Computed values

NbTcS4 (space group Pmma), temperature: 300
functional: r2SCAN+rVV10
lattice thermal conductivity in its best direction at 300 K by the Boltzmann equation in r2SCAN: 75.08 W/(m K)
mean lattice thermal conductivity with one isotope of each element at 300 K by the Boltzmann equation in r2SCAN: 49.42 W/(m K)
share of the heat-carrying phonons' scattering that is by four-phonon collisions at 300 K by the Boltzmann equation in r2SCAN: 2.4 %
free path beyond which half of the heat is carried at 300 K by the Boltzmann equation in r2SCAN: 127.9 nm
lattice thermal conductivity along a at 300 K by the Boltzmann equation in r2SCAN: 3.35 W/(m K)
lattice thermal conductivity along b at 300 K by the Boltzmann equation in r2SCAN: 75.08 W/(m K)

Al10Si2O19 (space group Pm)
functional: r²SCAN
lattice thermal conductivity in its best direction at 300 K by the Boltzmann equation in r2SCAN: 35.48 W/(m K)
ratio of the lattice thermal conductivity to the linear expansion at 300 K in r2SCAN: 5.83 MW/m

Zn2InPS2 (space group Cmc2_1), temperature: 300
functional: r2SCAN+rVV10
lattice thermal conductivity in its best direction at 300 K by the Boltzmann equation in r2SCAN: 23.91 W/(m K)
mean lattice thermal conductivity with one isotope of each element at 300 K by the Boltzmann equation in r2SCAN: 23.91 W/(m K)
share of the heat-carrying phonons' scattering that is by four-phonon collisions at 300 K by the Boltzmann equation in r2SCAN: 21.0 %
free path beyond which half of the heat is carried at 300 K by the Boltzmann equation in r2SCAN: 399.1 nm
lattice thermal conductivity along a at 300 K by the Boltzmann equation in r2SCAN: 23.68 W/(m K)
lattice thermal conductivity along b at 300 K by the Boltzmann equation in r2SCAN: 22.38 W/(m K)

GaAsO4 (space group Cmmm), temperature: 300
functional: r²SCAN
lattice thermal conductivity in its best direction at 300 K by the Boltzmann equation in r2SCAN: 41.05 W/(m K)
mean lattice thermal conductivity with one isotope of each element at 300 K by the Boltzmann equation in r2SCAN: 30.65 W/(m K)
share of the heat-carrying phonons' scattering that is by four-phonon collisions at 300 K by the Boltzmann equation in r2SCAN: 8.7 %
free path beyond which half of the heat is carried at 300 K by the Boltzmann equation in r2SCAN: 49.9 nm
lattice thermal conductivity along a at 300 K by the Boltzmann equation in r2SCAN: 13.09 W/(m K)
lattice thermal conductivity along b at 300 K by the Boltzmann equation in r2SCAN: 36.89 W/(m K)

Rb2Hg3Se2S2 (space group Pbcn), temperature: 300
functional: r²SCAN
lattice thermal conductivity in its best direction at 300 K by the Boltzmann equation in r2SCAN: 0.46 W/(m K)
mean lattice thermal conductivity with one isotope of each element at 300 K by the Boltzmann equation in r2SCAN: 0.41 W/(m K)
share of the heat-carrying phonons' scattering that is by four-phonon collisions at 300 K by the Boltzmann equation in r2SCAN: 20.3 %
free path beyond which half of the heat is carried at 300 K by the Boltzmann equation in r2SCAN: 10.2 nm
lattice thermal conductivity along a at 300 K by the Boltzmann equation in r2SCAN: 0.46 W/(m K)
lattice thermal conductivity along b at 300 K by the Boltzmann equation in r2SCAN: 0.43 W/(m K)

ordered Mg0.5Zn0.5F2 (space group Cmmm), temperature: 300
functional: r²SCAN
lattice thermal conductivity in its best direction at 300 K by the Boltzmann equation in r2SCAN: 14.37 W/(m K)
mean lattice thermal conductivity with one isotope of each element at 300 K by the Boltzmann equation in r2SCAN: 10.86 W/(m K)
share of the heat-carrying phonons' scattering that is by four-phonon collisions at 300 K by the Boltzmann equation in r2SCAN: 9.0 %
free path beyond which half of the heat is carried at 300 K by the Boltzmann equation in r2SCAN: 15.1 nm
lattice thermal conductivity along a at 300 K by the Boltzmann equation in r2SCAN: 8.85 W/(m K)
lattice thermal conductivity along b at 300 K by the Boltzmann equation in r2SCAN: 8.95 W/(m K)

ZrSn3O8 (space group Pmmm), temperature: 300
functional: r²SCAN
lattice thermal conductivity in its best direction at 300 K by the Boltzmann equation in r2SCAN: 42.04 W/(m K)
mean lattice thermal conductivity with one isotope of each element at 300 K by the Boltzmann equation in r2SCAN: 33.02 W/(m K)
share of the heat-carrying phonons' scattering that is by four-phonon collisions at 300 K by the Boltzmann equation in r2SCAN: 4.0 %
free path beyond which half of the heat is carried at 300 K by the Boltzmann equation in r2SCAN: 69.1 nm
lattice thermal conductivity along a at 300 K by the Boltzmann equation in r2SCAN: 27.22 W/(m K)
lattice thermal conductivity along b at 300 K by the Boltzmann equation in r2SCAN: 26.32 W/(m K)

MgHgCd2Se4 (space group I-42m)
functional: r2SCAN+rVV10
lattice thermal conductivity in its best direction at 300 K by the Boltzmann equation in r2SCAN: 1.39 W/(m K)

Be5Sb2SiTe4 (space group P-4m2), temperature: 300
functional: r2SCAN+rVV10
lattice thermal conductivity in its best direction at 300 K by the Boltzmann equation in r2SCAN: 64.36 W/(m K)
mean lattice thermal conductivity with one isotope of each element at 300 K by the Boltzmann equation in r2SCAN: 81.15 W/(m K)
share of the heat-carrying phonons' scattering that is by four-phonon collisions at 300 K by the Boltzmann equation in r2SCAN: 10.8 %
free path beyond which half of the heat is carried at 300 K by the Boltzmann equation in r2SCAN: 154.0 nm
lattice thermal conductivity along a at 300 K by the Boltzmann equation in r2SCAN: 64.36 W/(m K)
lattice thermal conductivity along b at 300 K by the Boltzmann equation in r2SCAN: 64.36 W/(m K)

ordered Ga0.75Al1.25O3 (space group P1), temperature: 300
functional: r²SCAN
lattice thermal conductivity in its best direction at 300 K by the Boltzmann equation in r2SCAN: 23.77 W/(m K)
mean lattice thermal conductivity with one isotope of each element at 300 K by the Boltzmann equation in r2SCAN: 20.72 W/(m K)
share of the heat-carrying phonons' scattering that is by four-phonon collisions at 300 K by the Boltzmann equation in r2SCAN: 2.4 %
free path beyond which half of the heat is carried at 300 K by the Boltzmann equation in r2SCAN: 112.8 nm
lattice thermal conductivity along a at 300 K by the Boltzmann equation in r2SCAN: 17.15 W/(m K)
lattice thermal conductivity along b at 300 K by the Boltzmann equation in r2SCAN: 23.74 W/(m K)

chalcopyrite zinc germanium nitride, temperature: 300
functional: r²SCAN
lattice thermal conductivity in its best direction at 300 K by the Boltzmann equation in r2SCAN: 69.30 W/(m K)
mean lattice thermal conductivity with one isotope of each element at 300 K by the Boltzmann equation in r2SCAN: 70.05 W/(m K)
share of the heat-carrying phonons' scattering that is by four-phonon collisions at 300 K by the Boltzmann equation in r2SCAN: 3.6 %
free path beyond which half of the heat is carried at 300 K by the Boltzmann equation in r2SCAN: 312.9 nm
lattice thermal conductivity along a at 300 K by the Boltzmann equation in r2SCAN: 61.54 W/(m K)
lattice thermal conductivity along b at 300 K by the Boltzmann equation in r2SCAN: 61.54 W/(m K)

BeTe (space group F-43m), temperature: 300
functional: r²SCAN
lattice thermal conductivity in its best direction at 300 K by the Boltzmann equation in r2SCAN: 77.73 W/(m K)
mean lattice thermal conductivity with one isotope of each element at 300 K by the Boltzmann equation in r2SCAN: 153.93 W/(m K)
share of the heat-carrying phonons' scattering that is by four-phonon collisions at 300 K by the Boltzmann equation in r2SCAN: 10.1 %
free path beyond which half of the heat is carried at 300 K by the Boltzmann equation in r2SCAN: 163.4 nm
lattice thermal conductivity along a at 300 K by the Boltzmann equation in r2SCAN: 77.73 W/(m K)
lattice thermal conductivity along b at 300 K by the Boltzmann equation in r2SCAN: 77.73 W/(m K)

LiAgCdSnSe4 (space group I-4), temperature: 300
functional: r²SCAN
lattice thermal conductivity in its best direction at 300 K by the Boltzmann equation in r2SCAN: 1.48 W/(m K)
mean lattice thermal conductivity with one isotope of each element at 300 K by the Boltzmann equation in r2SCAN: 1.40 W/(m K)
share of the heat-carrying phonons' scattering that is by four-phonon collisions in r2SCAN at 300 K: 32 %
free path beyond which half of the heat is carried at 300 K by the Boltzmann equation in r2SCAN: 48.4 nm
lattice thermal conductivity along a at 300 K by the Boltzmann equation in r2SCAN: 1.34 W/(m K)
lattice thermal conductivity along b at 300 K by the Boltzmann equation in r2SCAN: 1.34 W/(m K)

Li5SrMgBi2Sb (space group R3m), temperature: 300
functional: r2SCAN+rVV10
lattice thermal conductivity in its best direction at 300 K by the Boltzmann equation in r2SCAN: 1.75 W/(m K)
mean lattice thermal conductivity with one isotope of each element at 300 K by the Boltzmann equation in r2SCAN: 1.55 W/(m K)
share of the heat-carrying phonons' scattering that is by four-phonon collisions at 300 K by the Boltzmann equation in r2SCAN: 18.6 %
free path beyond which half of the heat is carried at 300 K by the Boltzmann equation in r2SCAN: 25.3 nm
lattice thermal conductivity along a at 300 K by the Boltzmann equation in r2SCAN: 1.75 W/(m K)
lattice thermal conductivity along b at 300 K by the Boltzmann equation in r2SCAN: 1.75 W/(m K)

YAlO3 (space group P63cm), temperature: 300
functional: r²SCAN
lattice thermal conductivity in its best direction at 300 K by the Boltzmann equation in r2SCAN: 11.47 W/(m K)
mean lattice thermal conductivity with one isotope of each element at 300 K by the Boltzmann equation in r2SCAN: 9.35 W/(m K)
share of the heat-carrying phonons' scattering that is by four-phonon collisions at 300 K by the Boltzmann equation in r2SCAN: 3.5 %
free path beyond which half of the heat is carried at 300 K by the Boltzmann equation in r2SCAN: 49.3 nm
lattice thermal conductivity along a at 300 K by the Boltzmann equation in r2SCAN: 8.28 W/(m K)
lattice thermal conductivity along b at 300 K by the Boltzmann equation in r2SCAN: 8.28 W/(m K)
experiment: YAlO3 (orthorhombic, Pnma): thermal conductivity = 11 W/(m K) (single crystal, 300 K, undoped)

chalcopyrite BeSnAs2 (space group I-42d)
functional: r²SCAN
lattice thermal conductivity in its best direction at 300 K by the Boltzmann equation in r2SCAN: 26.69 W/(m K)

Y4Rh3PtSbTe3 (space group R3m), temperature: 300
functional: r2SCAN+rVV10
lattice thermal conductivity in its best direction at 300 K by the Boltzmann equation in r2SCAN: 3.49 W/(m K)
mean lattice thermal conductivity with one isotope of each element at 300 K by the Boltzmann equation in r2SCAN: 3.43 W/(m K)
share of the heat-carrying phonons' scattering that is by four-phonon collisions at 300 K by the Boltzmann equation in r2SCAN: 7.3 %
free path beyond which half of the heat is carried at 300 K by the Boltzmann equation in r2SCAN: 38.9 nm
lattice thermal conductivity along a at 300 K by the Boltzmann equation in r2SCAN: 3.36 W/(m K)
lattice thermal conductivity along b at 300 K by the Boltzmann equation in r2SCAN: 3.36 W/(m K)

rock salt calcium telluride (space group Fm-3m), temperature: 300
functional: r²SCAN
lattice thermal conductivity in its best direction at 300 K by the Boltzmann equation in r2SCAN: 10.01 W/(m K)
mean lattice thermal conductivity with one isotope of each element at 300 K by the Boltzmann equation in r2SCAN: 10.41 W/(m K)
share of the heat-carrying phonons' scattering that is by four-phonon collisions at 300 K by the Boltzmann equation in r2SCAN: 13.4 %
free path beyond which half of the heat is carried at 300 K by the Boltzmann equation in r2SCAN: 48.6 nm
lattice thermal conductivity along a at 300 K by the Boltzmann equation in r2SCAN: 10.01 W/(m K)
lattice thermal conductivity along b at 300 K by the Boltzmann equation in r2SCAN: 10.01 W/(m K)

wurtzite beryllium oxide (space group P6_3mc), temperature: 300
functional: r²SCAN
lattice thermal conductivity in its best direction at 300 K by the Boltzmann equation in r2SCAN: 380.85 W/(m K)
mean lattice thermal conductivity with one isotope of each element at 300 K by the Boltzmann equation in r2SCAN: 386.71 W/(m K)
share of the heat-carrying phonons' scattering that is by four-phonon collisions at 300 K by the Boltzmann equation in r2SCAN: 5.1 %
free path beyond which half of the heat is carried at 300 K by the Boltzmann equation in r2SCAN: 103.1 nm
lattice thermal conductivity along a at 300 K by the Boltzmann equation in r2SCAN: 380.85 W/(m K)
lattice thermal conductivity along b at 300 K by the Boltzmann equation in r2SCAN: 380.85 W/(m K)
experiment: thermal conductivity = 370 W/(m K) (bromellite, in the basal plane)

MgBeMo3O8 (space group P3m1), temperature: 300
functional: r²SCAN
lattice thermal conductivity in its best direction at 300 K by the Boltzmann equation in r2SCAN: 20.10 W/(m K)
mean lattice thermal conductivity with one isotope of each element at 300 K by the Boltzmann equation in r2SCAN: 19.07 W/(m K)
share of the heat-carrying phonons' scattering that is by four-phonon collisions at 300 K by the Boltzmann equation in r2SCAN: 2.1 %
free path beyond which half of the heat is carried at 300 K by the Boltzmann equation in r2SCAN: 85.9 nm
lattice thermal conductivity along a at 300 K by the Boltzmann equation in r2SCAN: 20.10 W/(m K)
lattice thermal conductivity along b at 300 K by the Boltzmann equation in r2SCAN: 20.10 W/(m K)

MgAl2SiAs4 (space group I-42m), temperature: 300
functional: r²SCAN
lattice thermal conductivity in its best direction at 300 K by the Boltzmann equation in r2SCAN: 37.38 W/(m K)
mean lattice thermal conductivity with one isotope of each element at 300 K by the Boltzmann equation in r2SCAN: 37.12 W/(m K)
share of the heat-carrying phonons' scattering that is by four-phonon collisions at 300 K by the Boltzmann equation in r2SCAN: 11.1 %
free path beyond which half of the heat is carried at 300 K by the Boltzmann equation in r2SCAN: 353.7 nm
lattice thermal conductivity along a at 300 K by the Boltzmann equation in r2SCAN: 36.58 W/(m K)
lattice thermal conductivity along b at 300 K by the Boltzmann equation in r2SCAN: 36.58 W/(m K)

MgZnO2 (space group R-3m), temperature: 300
functional: r²SCAN
lattice thermal conductivity in its best direction at 300 K by the Boltzmann equation in r2SCAN: 12.29 W/(m K)
mean lattice thermal conductivity with one isotope of each element at 300 K by the Boltzmann equation in r2SCAN: 11.82 W/(m K)
share of the heat-carrying phonons' scattering that is by four-phonon collisions at 300 K by the Boltzmann equation in r2SCAN: 11.0 %
free path beyond which half of the heat is carried at 300 K by the Boltzmann equation in r2SCAN: 16.7 nm
lattice thermal conductivity along a at 300 K by the Boltzmann equation in r2SCAN: 12.29 W/(m K)
lattice thermal conductivity along b at 300 K by the Boltzmann equation in r2SCAN: 12.29 W/(m K)

orthorhombic molybdenum trioxide, temperature: 300
functional: r2SCAN+rVV10
lattice thermal conductivity in its best direction at 300 K by the Boltzmann equation in r2SCAN: 11.95 W/(m K)
mean lattice thermal conductivity with one isotope of each element at 300 K by the Boltzmann equation in r2SCAN: 8.01 W/(m K)
share of the heat-carrying phonons' scattering that is by four-phonon collisions at 300 K by the Boltzmann equation in r2SCAN: 10.5 %
free path beyond which half of the heat is carried at 300 K by the Boltzmann equation in r2SCAN: 14.1 nm
lattice thermal conductivity along a at 300 K by the Boltzmann equation in r2SCAN: 9.49 W/(m K)
lattice thermal conductivity along b at 300 K by the Boltzmann equation in r2SCAN: 2.30 W/(m K)

Te2Se (space group C2), temperature: 300
functional: r2SCAN+rVV10
lattice thermal conductivity in its best direction at 300 K by the Boltzmann equation in r2SCAN: 2.88 W/(m K)
mean lattice thermal conductivity with one isotope of each element at 300 K by the Boltzmann equation in r2SCAN: 1.83 W/(m K)
share of the heat-carrying phonons' scattering that is by four-phonon collisions at 300 K by the Boltzmann equation in r2SCAN: 7.0 %
free path beyond which half of the heat is carried at 300 K by the Boltzmann equation in r2SCAN: 20.3 nm
lattice thermal conductivity along a at 300 K by the Boltzmann equation in r2SCAN: 1.55 W/(m K)
lattice thermal conductivity along b at 300 K by the Boltzmann equation in r2SCAN: 1.02 W/(m K)

CeHfTaO6 (space group P312), temperature: 300
functional: r²SCAN
remark: without scattering by spins
lattice thermal conductivity in its best direction at 300 K by the Boltzmann equation in r2SCAN: 6.20 W/(m K)
mean lattice thermal conductivity with one isotope of each element at 300 K by the Boltzmann equation in r2SCAN: 5.68 W/(m K)
lattice thermal conductivity along a at 300 K by the Boltzmann equation in r2SCAN: 6.20 W/(m K)
lattice thermal conductivity along b at 300 K by the Boltzmann equation in r2SCAN: 6.20 W/(m K)
lattice thermal conductivity along c at 300 K by the Boltzmann equation in r2SCAN: 4.62 W/(m K)

LiTlS (space group P4/nmm), temperature: 300
functional: r2SCAN+rVV10
lattice thermal conductivity in its best direction at 300 K by the Boltzmann equation in r2SCAN: 1.40 W/(m K)
mean lattice thermal conductivity with one isotope of each element at 300 K by the Boltzmann equation in r2SCAN: 1.09 W/(m K)
share of the heat-carrying phonons' scattering that is by four-phonon collisions at 300 K by the Boltzmann equation in r2SCAN: 26.9 %
free path beyond which half of the heat is carried at 300 K by the Boltzmann equation in r2SCAN: 1.4 nm

Cs2SnTe4 (space group Pnma), temperature: 300
functional: r2SCAN+rVV10
lattice thermal conductivity in its best direction at 300 K by the Boltzmann equation in r2SCAN: 0.47 W/(m K)
mean lattice thermal conductivity with one isotope of each element at 300 K by the Boltzmann equation in r2SCAN: 0.39 W/(m K)
share of the heat-carrying phonons' scattering that is by four-phonon collisions at 300 K by the Boltzmann equation in r2SCAN: 11.0 %
free path beyond which half of the heat is carried at 300 K by the Boltzmann equation in r2SCAN: 9.5 nm
lattice thermal conductivity along a at 300 K by the Boltzmann equation in r2SCAN: 0.30 W/(m K)
lattice thermal conductivity along b at 300 K by the Boltzmann equation in r2SCAN: 0.47 W/(m K)

KRuO3 (space group Pm-3m), temperature: 300
functional: r²SCAN
remark: without scattering by spins
lattice thermal conductivity in its best direction at 300 K by the Boltzmann equation in r2SCAN: 13.57 W/(m K)
mean lattice thermal conductivity with one isotope of each element at 300 K by the Boltzmann equation in r2SCAN: 13.82 W/(m K)
lattice thermal conductivity along a at 300 K by the Boltzmann equation in r2SCAN: 13.57 W/(m K)
lattice thermal conductivity along b at 300 K by the Boltzmann equation in r2SCAN: 13.57 W/(m K)
lattice thermal conductivity along c at 300 K by the Boltzmann equation in r2SCAN: 13.57 W/(m K)

zinc blende beryllium sulfide
functional: r²SCAN
lattice thermal conductivity in its best direction at 300 K by the Boltzmann equation in r2SCAN: 149.90 W/(m K)

LiBeP (space group P6_3mc), temperature: 300, grain: 20
functional: r2SCAN+rVV10
lattice thermal conductivity in its best direction at 300 K by the Boltzmann equation in r2SCAN: 12.21 W/(m K)
mean lattice thermal conductivity with one isotope of each element at 300 K by the Boltzmann equation in r2SCAN: 12.34 W/(m K)
share of the heat-carrying phonons' scattering that is by four-phonon collisions at 300 K by the Boltzmann equation in r2SCAN: 7.5 %
free path beyond which half of the heat is carried at 300 K by the Boltzmann equation in r2SCAN: 19.7 nm
lattice thermal conductivity along a at 300 K by the Boltzmann equation in r2SCAN: 12.21 W/(m K)
lattice thermal conductivity along b at 300 K by the Boltzmann equation in r2SCAN: 12.21 W/(m K)

zinc titanium nitride (ZnTiN2) (space group P-4m2), temperature: 300, grain: 20
functional: r²SCAN
lattice thermal conductivity in its best direction at 300 K by the Boltzmann equation in r2SCAN: 44.25 W/(m K)
mean lattice thermal conductivity with one isotope of each element at 300 K by the Boltzmann equation in r2SCAN: 41.62 W/(m K)
share of the heat-carrying phonons' scattering that is by four-phonon collisions at 300 K by the Boltzmann equation in r2SCAN: 4.7 %
free path beyond which half of the heat is carried at 300 K by the Boltzmann equation in r2SCAN: 151.6 nm
lattice thermal conductivity along a at 300 K by the Boltzmann equation in r2SCAN: 44.25 W/(m K)
lattice thermal conductivity along b at 300 K by the Boltzmann equation in r2SCAN: 44.25 W/(m K)

K2HgZn2GeTe6 (space group C2/c), temperature: 300
functional: r²SCAN
lattice thermal conductivity in its best direction at 300 K by the Boltzmann equation in r2SCAN: 0.33 W/(m K)
mean lattice thermal conductivity with one isotope of each element at 300 K by the Boltzmann equation in r2SCAN: 0.28 W/(m K)
share of the heat-carrying phonons' scattering that is by four-phonon collisions at 300 K by the Boltzmann equation in r2SCAN: 18.2 %
free path beyond which half of the heat is carried at 300 K by the Boltzmann equation in r2SCAN: 13.8 nm
lattice thermal conductivity along a at 300 K by the Boltzmann equation in r2SCAN: 0.33 W/(m K)
lattice thermal conductivity along b at 300 K by the Boltzmann equation in r2SCAN: 0.32 W/(m K)